| Crystal | Symmetry | Theory | Remark | Energy relative to the composition-weighted average of FePt2Ni and FePt2Mn in their Cmmm forms [meV/atom] | Voigt-Reuss-Hill Poisson ratio ν_VRH | Speed of sound (longitudinal, polycrystalline) [km s⁻¹] | Polycrystalline shear wave velocity [km s⁻¹] | Debye temperature from elastic wave velocities [K] |
|---|---|---|---|---|---|---|---|---|
| Fe3Pt6MnNi2 intermetallic | No. 12 | DFT (PBEsol) | not the ground state | -22.92 | 0.307 | 4.835 | 2.552 | 357.9 |